Simulation summary

DFT-PBEsol gives copper titanate (P-1) a V/N of 10.5 Å³ per atom.